Calculated properties

compound	symmetry	case	functional	remark	result
SrCaSnO4	Cmcm	-	WC	doubtful: it includes the strain energy of another functional's geometry	ΔHf -2.5 eV per atom
NdSeF	P4/nmm, no. 129	V_Nd⁰ center, relative to the pure elements, supercell of 24 atoms	MACE-MPA-0 (machine-learned potential)	-	formation enthalpy 6.3 eV
In2Ga5P3Sb4	R3m	-	r²SCAN	-	a-axis length 4.227 Å; c-axis lattice parameter 72.39 Å
Co2Si	Pnma, no. 62	Ru_Co center (site 2 of 2), substituted fraction x = 1/16	r²SCAN	-	electronic density of states near the Fermi level (within about 0.4 eV) 0.694 states/eV per atom; spin polarization near the Fermi level -27.59 %; total spin magnetic moment of the cell 11.34 μ_B; largest local magnetic moment (spin contribution) 1.048 μ_B
AlCo3Ti2	P4/mmm, no. 123	Al_Ti⁰ center, periodic cell with 24 atoms	GGA-PBEsol	-	electronic density of states near the Fermi level (within about 0.4 eV) 0.763 states/eV per atom; spin polarization near the Fermi level 20.42 %; total spin magnetic moment of the cell 6.449 μ_B; largest local magnetic moment (spin contribution) 0.773 μ_B
ZrLu2O5	Cmcm, no. 63	(110) facet, 7.6 Å thick layer	r2SCAN+D3(BJ)-ATM	-	E_vac − E_VBM 5.8 eV
Al7InP2As6	Pm, no. 6	P_i⁰ center, periodic cell with 32 atoms	r²SCAN	-	displacement d_max of the most displaced host atom 1.268 Å
Ba2Sr6Au	Fm-3m	(111) surface, 7.0 Å film	r2SCAN+SOC	doubtful	electronic density of states near the Fermi level (within about 0.2 eV) 1.072 states/eV per atom
Nb2RhS6	-	neutral S vacancy (site 1 of 3) in a sheet, 45-atom cell	GGA-PBEsol	-	work function φ 5.7 eV
IrNi3Mo2Hg2	I4mm, no. 107	-	PET-OMat-S (machine-learned potential)	-	B0 165 GPa
PtIr3	I4/mmm, no. 139	-	GGA-PBEsol	-	electronic density of states near the Fermi level (within about 0.4 eV) 1.095 states/eV per atom
shandite-type Pb2Pd3Se2	-	Sn_Pb center (6-fold site), substituted fraction x = 1/8	TM	doubtful: it includes the strain energy of another functional's geometry	substitutional energy -0.1 eV
ZnRhHfSc	P4mm, no. 99	(110) facet, 4.6 Å thick layer	LDA	-	specific surface energy 2.0 J/m2
Zn4Cu3Au	P4/mmm, no. 123	Sn_Zn center, substituted fraction x = 1/16	GGA-PBEsol	-	electronic density of states near the Fermi level (within about 0.4 eV) 0.248 states/eV per atom
Mn2Ti7	C2/m, no. 12	-	r2SCAN+rVV10	-	electronic density of states near the Fermi level (within about 0.2 eV) 0.900 states/eV per atom
Al12WNb2Ti	Cmm2, no. 35	W_Nb⁰ center (site 2 of 2), relative to the pure elements, supercell of 48 atoms	r2SCAN-L	doubtful: it includes the strain energy of another functional's geometry	formation enthalpy 1.1 eV
SrCa5Se6	P-62m	-	GGA-PBEsol	-	mixing energy relative to CaSe and SrSe in the P63/mmc structure 6.229 meV/atom; harmonic mean of the directional hole effective masses 0.329 m_e
In2Al2GaBP6	Cm, no. 8	-	HSE06	-	volume per atom 20 Å3/atom
CsCl-type AlRu	-	Sb_Al center, doped with 25% antimony	v2-sregTM	-	electronic density of states near the Fermi level (within about 0.4 eV) 0.459 states/eV per atom
Pd3K2Se4	Fmmm, no. 69	-	HISS	-	calculated E_gap 1.7 eV
Ru3Pt2Ni	Cm	(010) surface, 4.1 Å film	r²SCAN	-	electronic density of states near the Fermi level (within about 0.2 eV) 0.885 states/eV per atom; spin polarization near the Fermi level -7.51 %; largest local magnetic moment (spin contribution) 1.282 μ_B
CdPb4S3Se2	I4mm, no. 107	(100) facet, 6.3 Å thick layer	WC	doubtful	work function φ 4.2 eV
Ir3PdYb2	R-3m, no. 166	-	r2SCAN-L	-	volume per atom 18 Å3/atom
NaH4AsO5	P21/m, no. 11	Sn_As center, substituted fraction x = 1/4	r2SCAN+D3(BJ)	-	total spin magnetic moment of the cell 1 μ_B; largest local magnetic moment (spin contribution) 0.858 μ_B